Computed values

formula, space group, theory, density of states within about 0.4 eV of the Fermi level [states/eV per atom]
SnSTe, P3m1, PBE+D3(BJ), 0.371